[Boltzmann equation in the hybrid HSE06, with Cu's mass set to 24] Cu2NiSiO5 in #12, temperature: 300, grain: 20, mass of: Cu, mass: 24.0: mean relative phonon linewidth at 300 K (BTE, HSE06, one element's mass changed) = 2.77 %, proportion of lattice thermal conductivity due to interband phonon tunnelling at 300 K (Boltzmann transport, HSE06, modified mass for one element) = 9.34 %, relative contribution of four-phonon processes to the scattering of heat-carrying modes at 300 K, from the HSE06 Boltzmann transport equation with the atomic mass of one element modified = 9.8 %, κL-weighted median phonon MFP at 300 K (HSE06 BTE, one element's atomic mass modified) = 50.0 nm
[Boltzmann equation in the hybrid HSE06, with Ca's mass set to 87.6] orthorhombic Ca3Mn2O7 in #36, temperature: 300, grain: 50, mass of: Ca, mass: 87.6: mean relative phonon linewidth at 300 K (BTE, HSE06, one element's mass changed) = 2.82 %, proportion of lattice thermal conductivity due to interband phonon tunnelling at 300 K (Boltzmann transport, HSE06, modified mass for one element) = 15.63 %, relative contribution of four-phonon processes to the scattering of heat-carrying modes at 300 K, from the HSE06 Boltzmann transport equation with the atomic mass of one element modified = 9.3 %, κL-weighted median phonon MFP at 300 K (HSE06 BTE, one element's atomic mass modified) = 40.0 nm
[Boltzmann equation in the hybrid HSE06, with Al's mass set to 52] Mg2Al3CrS8 in #166, temperature: 300, mass of: Al, mass: 52.0: mean relative phonon linewidth at 300 K (BTE, HSE06, one element's mass changed) = 1.06 %, proportion of lattice thermal conductivity due to interband phonon tunnelling at 300 K (Boltzmann transport, HSE06, modified mass for one element) = 3.62 %, relative contribution of four-phonon processes to the scattering of heat-carrying modes at 300 K, from the HSE06 Boltzmann transport equation with the atomic mass of one element modified = 3.9 %, κL-weighted median phonon MFP at 300 K (HSE06 BTE, one element's atomic mass modified) = 105.9 nm
[Boltzmann equation in the hybrid HSE06, with Hg's mass set to 112.4] ordered HgSe0.25S0.75 in #160, temperature: 300, mass of: Hg, mass: 112.4: mean relative phonon linewidth at 300 K (BTE, HSE06, one element's mass changed) = 7.40 %, proportion of lattice thermal conductivity due to interband phonon tunnelling at 300 K (Boltzmann transport, HSE06, modified mass for one element) = 12.00 %, relative contribution of four-phonon processes to the scattering of heat-carrying modes at 300 K, from the HSE06 Boltzmann transport equation with the atomic mass of one element modified = 47.0 %, κL-weighted median phonon MFP at 300 K (HSE06 BTE, one element's atomic mass modified) = 39.5 nm
[Boltzmann equation in the hybrid HSE06, with La's mass set to 40] La2InTe in #63, temperature: 300, mass of: La, mass: 40.0: mean relative phonon linewidth at 300 K (BTE, HSE06, one element's mass changed) = 0.92 %, proportion of lattice thermal conductivity due to interband phonon tunnelling at 300 K (Boltzmann transport, HSE06, modified mass for one element) = 1.40 %, relative contribution of four-phonon processes to the scattering of heat-carrying modes at 300 K, from the HSE06 Boltzmann transport equation with the atomic mass of one element modified = 12.5 %, κL-weighted median phonon MFP at 300 K (HSE06 BTE, one element's atomic mass modified) = 87.1 nm
[Boltzmann equation in the hybrid HSE06, with Sr's mass set to 300] SrV4O9 in #85, temperature: 300, mass of: Sr, mass: 300.0: mean relative phonon linewidth at 300 K (BTE, HSE06, one element's mass changed) = 1.45 %, proportion of lattice thermal conductivity due to interband phonon tunnelling at 300 K (Boltzmann transport, HSE06, modified mass for one element) = 8.88 %, relative contribution of four-phonon processes to the scattering of heat-carrying modes at 300 K, from the HSE06 Boltzmann transport equation with the atomic mass of one element modified = 8.2 %, κL-weighted median phonon MFP at 300 K (HSE06 BTE, one element's atomic mass modified) = 36.7 nm
[Boltzmann equation in the hybrid HSE06, with O's mass set to 32] manganese(IV) selenite (Mn(SeO3)2) in #14, temperature: 300, grain: 50, mass of: O, mass: 32.0: mean relative phonon linewidth at 300 K (BTE, HSE06, one element's mass changed) = 1.11 %, proportion of lattice thermal conductivity due to interband phonon tunnelling at 300 K (Boltzmann transport, HSE06, modified mass for one element) = 3.15 %, relative contribution of four-phonon processes to the scattering of heat-carrying modes at 300 K, from the HSE06 Boltzmann transport equation with the atomic mass of one element modified = 8.1 %, κL-weighted median phonon MFP at 300 K (HSE06 BTE, one element's atomic mass modified) = 48.9 nm
[Boltzmann equation in the hybrid HSE06, with Ir's mass set to 55] MnIrO4 in #109, temperature: 300, mass of: Ir, mass: 55.0: mean relative phonon linewidth at 300 K (BTE, HSE06, one element's mass changed) = 0.48 %, proportion of lattice thermal conductivity due to interband phonon tunnelling at 300 K (Boltzmann transport, HSE06, modified mass for one element) = 0.88 %, relative contribution of four-phonon processes to the scattering of heat-carrying modes at 300 K, from the HSE06 Boltzmann transport equation with the atomic mass of one element modified = 2.0 %, κL-weighted median phonon MFP at 300 K (HSE06 BTE, one element's atomic mass modified) = 125.0 nm
[Boltzmann equation in the hybrid HSE06, with Mg's mass set to 63.5] Cu2Mg(PO4)2 in #2, temperature: 300, mass of: Mg, mass: 63.5: mean relative phonon linewidth at 300 K (BTE, HSE06, one element's mass changed) = 3.70 %, proportion of lattice thermal conductivity due to interband phonon tunnelling at 300 K (Boltzmann transport, HSE06, modified mass for one element) = 20.37 %, relative contribution of four-phonon processes to the scattering of heat-carrying modes at 300 K, from the HSE06 Boltzmann transport equation with the atomic mass of one element modified = 16.7 %, κL-weighted median phonon MFP at 300 K (HSE06 BTE, one element's atomic mass modified) = 30.2 nm
[Boltzmann equation in the hybrid HSE06, with N's mass set to 56] Hf4CuN2 in Cmcm, temperature: 300, grain: 20, mass of: N, mass: 56.0: mean relative phonon linewidth at 300 K (BTE, HSE06, one element's mass changed) = 0.54 %, proportion of lattice thermal conductivity due to interband phonon tunnelling at 300 K (Boltzmann transport, HSE06, modified mass for one element) = 1.41 %, relative contribution of four-phonon processes to the scattering of heat-carrying modes at 300 K, from the HSE06 Boltzmann transport equation with the atomic mass of one element modified = 2.3 %, κL-weighted median phonon MFP at 300 K (HSE06 BTE, one element's atomic mass modified) = 73.9 nm
[Boltzmann equation in the hybrid HSE06, with Ga's mass set to 27] Y2GaTe in #63, temperature: 300, mass of: Ga, mass: 27.0: mean relative phonon linewidth at 300 K (BTE, HSE06, one element's mass changed) = 0.93 %, proportion of lattice thermal conductivity due to interband phonon tunnelling at 300 K (Boltzmann transport, HSE06, modified mass for one element) = 1.65 %, relative contribution of four-phonon processes to the scattering of heat-carrying modes at 300 K, from the HSE06 Boltzmann transport equation with the atomic mass of one element modified = 8.4 %, κL-weighted median phonon MFP at 300 K (HSE06 BTE, one element's atomic mass modified) = 30.5 nm
[Boltzmann equation in the hybrid HSE06, with Cu's mass set to 16] SrCu3Mn4O12 in #204, temperature: 300, mass of: Cu, mass: 16.0: mean relative phonon linewidth at 300 K (BTE, HSE06, one element's mass changed) = 0.89 %, relative contribution of four-phonon processes to the scattering of heat-carrying modes at 300 K, from the HSE06 Boltzmann transport equation with the atomic mass of one element modified = 3.1 %
[Boltzmann equation in the hybrid HSE06, with Fe's mass set to 300] MgFeCrO4 in #74, temperature: 300, mass of: Fe, mass: 300.0: mean relative phonon linewidth at 300 K (BTE, HSE06, one element's mass changed) = 1.15 %, proportion of lattice thermal conductivity due to interband phonon tunnelling at 300 K (Boltzmann transport, HSE06, modified mass for one element) = 1.63 %, relative contribution of four-phonon processes to the scattering of heat-carrying modes at 300 K, from the HSE06 Boltzmann transport equation with the atomic mass of one element modified = 5.2 %, κL-weighted median phonon MFP at 300 K (HSE06 BTE, one element's atomic mass modified) = 255.5 nm
[Boltzmann equation in the hybrid HSE06, with O's mass set to 4] vanadium monoxide (VO) in #59, temperature: 300, grain: 20, mass of: O, mass: 4.0: mean relative phonon linewidth at 300 K (BTE, HSE06, one element's mass changed) = 0.74 %, proportion of lattice thermal conductivity due to interband phonon tunnelling at 300 K (Boltzmann transport, HSE06, modified mass for one element) = 0.12 %, relative contribution of four-phonon processes to the scattering of heat-carrying modes at 300 K, from the HSE06 Boltzmann transport equation with the atomic mass of one element modified = 12.2 %, κL-weighted median phonon MFP at 300 K (HSE06 BTE, one element's atomic mass modified) = 128.3 nm
[Boltzmann equation in the hybrid HSE06, with Mg's mass set to 114.8] MgVO3 in #63, temperature: 300, grain: 50, mass of: Mg, mass: 114.8: mean relative phonon linewidth at 300 K (BTE, HSE06, one element's mass changed) = 1.89 %, proportion of lattice thermal conductivity due to interband phonon tunnelling at 300 K (Boltzmann transport, HSE06, modified mass for one element) = 2.19 %, relative contribution of four-phonon processes to the scattering of heat-carrying modes at 300 K, from the HSE06 Boltzmann transport equation with the atomic mass of one element modified = 11.9 %, κL-weighted median phonon MFP at 300 K (HSE06 BTE, one element's atomic mass modified) = 55.8 nm
[Boltzmann equation in the hybrid HSE06, with Te's mass set to 79] Y2CTe in R-3m, temperature: 300, mass of: Te, mass: 79.0: mean relative phonon linewidth at 300 K (BTE, HSE06, one element's mass changed) = 2.30 %, proportion of lattice thermal conductivity due to interband phonon tunnelling at 300 K (Boltzmann transport, HSE06, modified mass for one element) = 2.41 %, relative contribution of four-phonon processes to the scattering of heat-carrying modes at 300 K, from the HSE06 Boltzmann transport equation with the atomic mass of one element modified = 8.2 %, κL-weighted median phonon MFP at 300 K (HSE06 BTE, one element's atomic mass modified) = 13.9 nm
[Boltzmann equation in the hybrid HSE06, with In's mass set to 27] Y3InN2 in #194, temperature: 300, mass of: In, mass: 27.0: mean relative phonon linewidth at 300 K (BTE, HSE06, one element's mass changed) = 1.35 %, proportion of lattice thermal conductivity due to interband phonon tunnelling at 300 K (Boltzmann transport, HSE06, modified mass for one element) = 2.04 %, relative contribution of four-phonon processes to the scattering of heat-carrying modes at 300 K, from the HSE06 Boltzmann transport equation with the atomic mass of one element modified = 12.1 %, κL-weighted median phonon MFP at 300 K (HSE06 BTE, one element's atomic mass modified) = 26.8 nm
[Boltzmann equation in the hybrid HSE06, with Sr's mass set to 40.1] Sr2Ru3O8 in #12, temperature: 300, mass of: Sr, mass: 40.1: mean relative phonon linewidth at 300 K (BTE, HSE06, one element's mass changed) = 1.46 %, proportion of lattice thermal conductivity due to interband phonon tunnelling at 300 K (Boltzmann transport, HSE06, modified mass for one element) = 3.67 %, relative contribution of four-phonon processes to the scattering of heat-carrying modes at 300 K, from the HSE06 Boltzmann transport equation with the atomic mass of one element modified = 3.0 %, κL-weighted median phonon MFP at 300 K (HSE06 BTE, one element's atomic mass modified) = 36.5 nm
[Boltzmann equation in the hybrid HSE06, with Mg's mass set to 137] MgNi4O8 in R-3m, temperature: 300, mass of: Mg, mass: 137.0: mean relative phonon linewidth at 300 K (BTE, HSE06, one element's mass changed) = 0.80 %, proportion of lattice thermal conductivity due to interband phonon tunnelling at 300 K (Boltzmann transport, HSE06, modified mass for one element) = 2.00 %, relative contribution of four-phonon processes to the scattering of heat-carrying modes at 300 K, from the HSE06 Boltzmann transport equation with the atomic mass of one element modified = 5.0 %, κL-weighted median phonon MFP at 300 K (HSE06 BTE, one element's atomic mass modified) = 31.1 nm
[Boltzmann equation in the hybrid HSE06, with Gd's mass set to 56] GdCuO2 in #166, temperature: 300, mass of: Gd, mass: 56.0: mean relative phonon linewidth at 300 K (BTE, HSE06, one element's mass changed) = 1.72 %, proportion of lattice thermal conductivity due to interband phonon tunnelling at 300 K (Boltzmann transport, HSE06, modified mass for one element) = 0.66 %, relative contribution of four-phonon processes to the scattering of heat-carrying modes at 300 K, from the HSE06 Boltzmann transport equation with the atomic mass of one element modified = 9.2 %, κL-weighted median phonon MFP at 300 K (HSE06 BTE, one element's atomic mass modified) = 115.0 nm
[Boltzmann equation in the hybrid HSE06, with Ni's mass set to 24.3] Mg3NiO4 in #221, temperature: 300, mass of: Ni, mass: 24.3: mean relative phonon linewidth at 300 K (BTE, HSE06, one element's mass changed) = 0.70 %, proportion of lattice thermal conductivity due to interband phonon tunnelling at 300 K (Boltzmann transport, HSE06, modified mass for one element) = 2.00 %, relative contribution of four-phonon processes to the scattering of heat-carrying modes at 300 K, from the HSE06 Boltzmann transport equation with the atomic mass of one element modified = 9.0 %, κL-weighted median phonon MFP at 300 K (HSE06 BTE, one element's atomic mass modified) = 72.8 nm